Sc2CrCo9 in P4/mmm, no. 123
functional: PBEsol+DMFT
highest long-lived on-site d-electron moment in the paramagnetic (PM) phase: 0.628 μ_B
largest instantaneous d-electron local moment: 2.052 μ_B
m*/m_band: 1.821

Sn2As2Te5 in P-3m1, no. 164
functional: TASK
remark: doubtful: the gap is so narrow that the bands may be inverted
orientationally averaged effective hole mass (harmonic average): 0.067 m_e

Sc5RhPd4 in P4/mmm, +2% biaxial strain in the (100) plane, other dimensions held
functional: r2SCAN-L
electronic DOS in a window of about ±0.2 eV centered on the Fermi energy: 0.650 states/eV per atom

BaNiPb3 in I4mm, no. 107
functional: HSE06 hybrid DFT
min. optical phonon freq. at Γ (imag. as negative): 54.43 cm^-1